Computed values

compound & space group & theory & compression modulus [GPa] \\
\hline
V4C3 & Cmmm & r²SCAN & 257 \\